{"formula": "MoW₃Se₈", "sg": "P-6m2", "xc": "r²SCAN+rVV10", "volumetric mass density [g cm⁻³]": 8.57, "energy above the lowest-energy combination of other phases [meV/atom]": 1, "crystal binding energy relative to isolated atoms [eV per atom]": 5.05}
{"formula": "RbMoO₅PCl", "sg": "P4/nmm", "xc": "r²SCAN+U", "volumetric mass density [g cm⁻³]": 3.43, "energy above the lowest-energy combination of other phases [meV/atom]": -14}
{"formula": "Mo₁₃N₂₄", "sg": "R-3m", "xc": "r²SCAN+rVV10", "volumetric mass density [g cm⁻³]": 7.52, "energy above the lowest-energy combination of other phases [meV/atom]": 25, "crystal binding energy relative to isolated atoms [eV per atom]": 5.70, "electronic density of states at the Fermi level N(E_F) [per eV per atom]": 0.05}
{"formula": "TiCu₄S₄", "sg": "I-42m", "xc": "r²SCAN+rVV10", "volumetric mass density [g cm⁻³]": 4.68, "energy above the lowest-energy combination of other phases [meV/atom]": -39, "crystal binding energy relative to isolated atoms [eV per atom]": 4.47}
{"formula": "Ag₃₃Rb₄", "sg": "P-3", "xc": "r²SCAN+rVV10", "volumetric mass density [g cm⁻³]": 7.14, "energy above the lowest-energy combination of other phases [meV/atom]": 29, "crystal binding energy relative to isolated atoms [eV per atom]": 2.89, "electronic density of states at the Fermi level N(E_F) [per eV per atom]": 0.27}
{"formula": "Be₂HgTe₃", "sg": "Imm2", "xc": "r²SCAN+rVV10", "volumetric mass density [g cm⁻³]": 6.45, "energy above the lowest-energy combination of other phases [meV/atom]": 24, "crystal binding energy relative to isolated atoms [eV per atom]": 3.01}
{"formula": "27H-SiC", "xc": "r2SCAN", "volumetric mass density [g cm⁻³]": 3.21, "energy above the lowest-energy combination of other phases [meV/atom]": 30, "crystal binding energy relative to isolated atoms [eV per atom]": 6.41, "experiment": "SiC (6H, P63mc): density = 3.22 g/cm³ (ceramic, commercial pressure-densified, proprietary additives); SiC (phase not stated): cohesive energy = 6.15 eV per atom"}
{"formula": "AuPtCo₂Ta₃", "sg": "Cmmm", "xc": "r2SCAN", "volumetric mass density [g cm⁻³]": 16.01, "energy above the lowest-energy combination of other phases [meV/atom]": 56, "crystal binding energy relative to isolated atoms [eV per atom]": 6.32, "electronic density of states at the Fermi level N(E_F) [per eV per atom]": 0.50}
{"formula": "In₅Ni₃Rb₃", "sg": "P-6m2", "xc": "r²SCAN+rVV10", "volumetric mass density [g cm⁻³]": 4.26, "energy above the lowest-energy combination of other phases [meV/atom]": 27, "crystal binding energy relative to isolated atoms [eV per atom]": 2.94, "electronic density of states at the Fermi level N(E_F) [per eV per atom]": 0.38}
{"formula": "Ir₂RuCsAs₃", "sg": "C2", "xc": "r2SCAN", "volumetric mass density [g cm⁻³]": 7.59, "energy above the lowest-energy combination of other phases [meV/atom]": 32, "crystal binding energy relative to isolated atoms [eV per atom]": 4.77, "electronic density of states at the Fermi level N(E_F) [per eV per atom]": 0.21}
{"formula": "ReW₇Si₄", "sg": "C2", "xc": "r2SCAN", "volumetric mass density [g cm⁻³]": 15.35, "crystal binding energy relative to isolated atoms [eV per atom]": 6.99, "electronic density of states at the Fermi level N(E_F) [per eV per atom]": 0.47}
{"formula": "TiMnCuO₄", "sg": "Imma", "xc": "r²SCAN+U", "volumetric mass density [g cm⁻³]": 5.02, "energy above the lowest-energy combination of other phases [meV/atom]": 82}
{"formula": "LaB₆H", "sg": "P4/mmm", "xc": "r2SCAN", "volumetric mass density [g cm⁻³]": 4.56, "crystal binding energy relative to isolated atoms [eV per atom]": 5.78, "electronic density of states at the Fermi level N(E_F) [per eV per atom]": 0.071}
{"formula": "KBa2SbS5", "sg": "I4/mcm", "xc": "r²SCAN+rVV10", "volumetric mass density [g cm⁻³]": 3.79, "energy above the lowest-energy combination of other phases [meV/atom]": 102, "crystal binding energy relative to isolated atoms [eV per atom]": 4.04}
{"formula": "PdLa₂Ge", "sg": "P2₁/m", "xc": "r2SCAN", "volumetric mass density [g cm⁻³]": 7.02, "energy above the lowest-energy combination of other phases [meV/atom]": 47, "crystal binding energy relative to isolated atoms [eV per atom]": 4.85, "electronic density of states at the Fermi level N(E_F) [per eV per atom]": 0.37}
{"formula": "MoSr₃O₆", "sg": "R-3", "xc": "r2SCAN", "volumetric mass density [g cm⁻³]": 4.74, "energy above the lowest-energy combination of other phases [meV/atom]": 27, "crystal binding energy relative to isolated atoms [eV per atom]": 5.65}